Computed values

According to r2SCAN, Ag6Au5Zn [C2/m] has a mean imaginary part of the interband dielectric function from 800 to 2500 nm of 17.

According to r2SCAN, Zr₄Sb₂AsP [P-3m1] has a mean imaginary part of the interband dielectric function from 800 to 2500 nm of 34.